Simulation summary

Calculations on CH3CH(CH3)NCHCH on the Ni/Si-terminated (111) surface of NiSi with RPBE//rev-vdW-DF2 (remark: the same calculation in rev-vdW-DF2 missed its lab check) yield a ΔE_form with CH4, NH3 and H2 gases as the energy reference of 4.75 eV.
Calculations on the reaction 3 Rh(CH2CHCH2)3(g) + 8 SiH2I2(g) → Rh3Si4(s) + 4 SiI4(g) + 9 CH3CHCH2(g) + 7/2 H2(g) with ωB97M-V with measured sublimation enthalpies and rev-vdW-DF2's formation energy of the solid (remark: this method missed its lab check) yield a ΔH_rxn(298 K) of -12.88 eV.